Simulation summary

| Formula | Case | Method | Remark | Initial-state chemical shift of the O 1s binding energy from its mean in the defect-free film [eV] | O 1s binding energy shift without final-state effects, relative to the same atom in the absence of the defect [eV] |
|---|---|---|---|---|---|
| amorphous In-Ga-Zn oxide (In:Ga:Zn = 1:4:1) | O atom (bonded to 3 Ga; 3.41 Å from the defect) at an O vacancy holding one H (charge +1; as H on metal; the missing O was bonded to 2 Ga and 1 Zn; nearest metals Zn at 1.6 Å, Ga at 1.7 Å, Ga at 3.1 Å, Ga at 3.1 Å and Ga at 3.3 Å) | r2SCAN | not checked against measurements; a learned potential made the glass; without the cell's charged background, about 0.2 eV higher per unit of positive charge; with the core hole its sign may differ | 0.72 | -0.17 |
| amorphous In-Ga-Zn-O (In:Ga:Zn = 2:3:1) | O atom (bonded to 2 In and 1 Ga; 3.32 Å from the defect) at an O vacancy holding one H (charge -1; as H on metal; the missing O was bonded to 2 In and 1 Ga; nearest metals In at 1.6 Å, Ga at 2.4 Å, In at 2.4 Å, Ga at 2.8 Å and Zn at 3.1 Å) | r2SCAN | not checked against measurements; a learned potential made the glass; metals trap two of the electrons, and in HSE06 such forms are almost never as stable as charge +1; without the cell's charged background, about 0.2 eV higher per unit of positive charge; with the core hole its sign may differ | -0.60 | -0.34 |
| amorphous In-Ga mixed oxide with a molar In-to-Ga ratio of 1:5 | O atom (bonded to 2 In and 2 Ga; 3.53 Å from the defect) at an O vacancy (charge +2; the missing O was bonded to 1 In and 2 Ga; nearest metals Ga at 1.9 Å, In at 2.2 Å, Ga at 2.3 Å, Ga at 3.2 Å and Ga at 3.3 Å) | r2SCAN | not checked against measurements; a learned potential made the glass; without the cell's charged background, about 0.2 eV higher per unit of positive charge; with the core hole its sign may differ | 0.06 | -0.37 |
| amorphous In-Zn oxide (In:Zn = 1:2) | O atom (bonded to 2 In and 2 Zn; 3.74 Å from the defect) at interstitial H (charge +1; as a hydroxyl; nearest metals Zn at 2.5 Å, In at 2.6 Å, Zn at 2.6 Å, Zn at 2.6 Å and In at 3.0 Å) | r2SCAN | not checked against measurements; a learned potential made the glass; includes a lasting rearrangement of the glass; without the cell's charged background, about 0.2 eV higher per unit of positive charge; with the core hole its sign may differ | 0.39 | 0.09 |
| amorphous In-Ga mixed oxide with a molar In-to-Ga ratio of 3:1 | O atom (bonded to 3 In and 1 Ga; 2.93 Å from the defect) at interstitial H (charge -1; as a hydroxyl; nearest metals In at 2.4 Å, In at 2.6 Å, In at 2.8 Å, In at 2.8 Å and In at 3.5 Å) | r2SCAN | not checked against measurements; a learned potential made the glass; it may ionize in a larger cell; metals trap two of the electrons, and in HSE06 such forms are almost never as stable as charge +1; includes a lasting rearrangement of the glass; without the cell's charged background, about 0.2 eV higher per unit of positive charge; with the core hole its sign may differ | -0.17 | -0.62 |